* the reaction Ru(chd)(CO)3* + O* → Ru(cyclo[CH2CHCHCHCHCH])(CO)3* + OH* on Ru(10-15) precovered with 5.9 O per nm², 1.69 nm² cell, chd: 1,3-cyclohexadiene: harmonic transition-state theory on rev-vdW-DF2 (remark: this method missed its lab check on clean surfaces' barriers; a ligand is bound by another atom than usual; the layer rearranges into a higher form than its reference, and a lower one may exist; an adsorbed state may be short-lived; the search may have missed a lower arrangement of the layer; may be too fast, as any rise to the separated fragments isn't counted) log10 k_fwd (s⁻¹ per site, unit coverages) at 200 °C 0.8, log10 k_fwd (s⁻¹ per site, unit coverages) at 300 °C 2.9, log10 k_fwd (s⁻¹ per site, unit coverages) at 400 °C 4.4
* isolated slab with 5 metal-atom layers built from bulk antipolar Pbca HfO₂ in the (211) orientation, indexed on a 10.0 × 5.2 × 5.0 Å cell, at +1.5% biaxial strain, bare: r2SCAN on r2SCAN+rVV10 geometries (remark: not checked against measurements; it may have no barrier to the lower form; only metastable) surface formation energy (mean of both faces, relative to the equally strained crystal) 1.45 J/m², E − E_bulk(monoclinic P21/c, unstrained) 473.9 meV per cation, size of the vacuum-level shift from one face to the other 0.00 eV
* cubic indium phosphide in F4̄3m, #216, W(In) center, net spin 2 μB at charge +1 and 1 μB at charge 0: DD-r2SCAN + one-dimensional multiphonon theory with HSE06 coupling (remark: from an extrapolated curve; other routes probably dominate; such values missed their lab check badly, and real capture can be far faster) electron capture cross-section σn at 300 K via direct multiphonon emission, defect charge q = +1 before capture 1.7e-20 cm²
* amorphous indium gallium zinc oxide with an atomic ratio of In:Ga:Zn = 3:1:2, O atom (bonded to 2 In and 2 Ga; 3.72 Å from the defect) at an O vacancy holding two H (charge +2; as one H on metal and a hydroxyl; the missing O was bonded to 4 In; nearest metals In at 2.1 Å, In at 2.3 Å, In at 2.3 Å, In at 2.6 Å and Ga at 3.5 Å): HSE06 on r2SCAN geometries (remark: such values missed their lab check; a learned potential made the glass) ¹⁷O quadrupolar coupling constant C_Q 3.67 MHz
* amorphous indium gallium zinc oxide with an atomic ratio of In:Ga:Zn = 1:3:6, O atom (bonded to 2 Ga and 1 Zn; 2.72 Å from the defect) at interstitial H (charge -1; as a hydroxyl; nearest metals Zn at 2.4 Å, Ga at 2.4 Å, Ga at 2.6 Å, Ga at 2.8 Å and Zn at 3.1 Å): HSE06 on r2SCAN geometries (remark: such values missed their lab check; a learned potential made the glass; metals trap two of the electrons, and in HSE06 such forms are almost never as stable as charge +1) ¹⁷O quadrupolar coupling constant C_Q 5.14 MHz
* single-electron reduction of the [Ru(HO₂)₃(H₂O)₃]⁺ cation to its neutral form in water, ligand, in any protonation state: peroxide: r2SCAN-D4/SMD//B3LYP-D4 with no outer waters and a literature proton hydration energy (remark: the same calculation in ωB97M-V/SMD missed its lab check; the method's mean absolute error on like measurements is 0.26 V; a structure keeps a stray imaginary mode) standard electrode potential vs SHE 0.04 V
* amorphous indium gallium zinc oxide with an atomic ratio of In:Ga:Zn = 2:1:1, O atom (bonded to 3 In; to 4 In without the defect; 3.29 Å from the defect) at interstitial H (charge +1; as a hydroxyl; nearest metals Zn at 2.6 Å, In at 2.7 Å, In at 3.0 Å, In at 3.0 Å and In at 3.0 Å): r2SCAN meta-GGA (remark: not checked against measurements; a learned potential made the glass; includes a lasting rearrangement of the glass; without the cell's charged background, about 0.2 eV higher per unit of positive charge; with the core hole its sign may differ) initial-state O 1s binding energy relative to the average for oxygen in the defect-free film 0.36 eV, initial-state contribution to the O 1s binding energy shift, referenced to the same atom with no defect present 0.33 eV
* TaN (tantalum nitride) in P6̄2m, #189, Ar trapped at a vacancy of Ta, the lowest of the inequivalent Ta sites, Ar next to 3 N and 1 Ta, including the vacancy's formation, Ar taken from Ar gas, removed Ta referred to the pure element: PBEsol on rescaled r2SCAN geometries (remark: not checked against measurements) solution energy without ZPE correction 8.69 eV, solution energy with zero-point vibrational energy (ZPVE) evaluated at the r2SCAN level 8.74 eV